First-principles data

alpha-quartz SiO2 in P3221, Mg on Si's site next to interstitial H, net spin 1 μB at charge 0 and 0 μB at charge -1 | DFT-HSE06 (remark: such energies were too low in their lab check) | vertical photoluminescence energy for electron capture at charge 0 4.34 eV | vertical photoionisation energy for electron release from charge state -1 6.91 eV | vertical emission energy for recombination of a valence band hole with the defect in charge state -1 0.91 eV | vertical excitation energy from the VBM to the defect level, initial charge state 0 3.48 eV
ordered Hf₀.₅Zr₀.₅O₂ in Pc, manganese substitutional on hafnium (Mn(Hf)), net spin 3 μB at charge 0 and 4 μB at charge -1 | DFT-HSE06 (remark: such energies were too low in their lab check) | vertical photoluminescence energy for electron capture at charge 0 2.23 eV | vertical photoionisation energy for electron release from charge state -1 5.11 eV